Ge dangling bond (backed by two Ge and one O) with B in place of the Ge near the interface of Al2O3 on Ge(001), 0.8 Å into the Ge from interface 1, the upper (001) face of Ge against Al2O3
functional: HSE06
remark: one site in one model; shallow levels aren't counted; the defect moves or rebonds away from this site
charge state of lowest formation energy with E_F at the germanium valence band edge: 0.00 e
thermodynamically stable charge state for E_F at the Ge CBM: -2 e